Task: estimate the GGA-PBE result for Pu2C3-type La₂C₃ (-1.5% [111] uniaxial strain, lateral dimensions fixed) (remark: doubtful: the cells may differ in a second way, such as a distortion that only some of them made, so their differences needn't come from the stated change).
Answer: mean NN distance 1.870 Å

Task: estimate the GGA-PBE result for ZnSiN₂ (P3m1) (applied [112̄0]–[11̄00] shear of +2.25%).
Answer: mean NN distance 1.791 Å, d_min(Zn–first shell) 1.954 Å and d_max from Zn to its first coordination shell 2.118 Å

Task: estimate the r2SCAN+D3(BJ) result for HfWS₂Se₂ (Pm) (at the lattice parameters of WMoS₂Se₂).
Answer: mean NN distance 2.456 Å and average nearest-neighbor distance at the 6-coordinate Hf site 2.541 Å

Q: What does GGA-PBEsol give for HScO₂ (Pa3̄) (at the lattice parameters of HInO₂)?
A: The mean NN distance is 1.469 Å and the average nearest-neighbor distance at the 6-coordinate Sc site is 2.196 Å.

Task: estimate the GGA-PBE result for spinel Mg₂SiO₄ (applied [001]–[110] shear of +5.4%).
Answer: mean NN distance 1.791 Å, d_min(Si–first shell) 1.675 Å and d_max from Si to its first coordination shell 1.686 Å

Q: What does GGA-PBE give for LuTlTe₂ (R3̄m) (at the lattice parameters of TlSbTe₂)?
A: The mean NN distance is 3.179 Å and the average nearest-neighbor distance at the 6-coordinate Lu site is 3.077 Å.

Task: estimate the GGA-PBE result for LiBaP (P-6m2) (on the lattice of LiBaAs).
Answer: mean NN distance 2.909 Å and average nearest-neighbor distance at the 3-coordinate P site 2.620 Å

Task: estimate the GGA-PBEsol result for Ba2HfZrO6 (P4/mmm) (on the lattice of Pb2HfZrO6).
Answer: mean NN distance 2.235 Å and average nearest-neighbor distance at the 12-coordinate Ba site 2.920 Å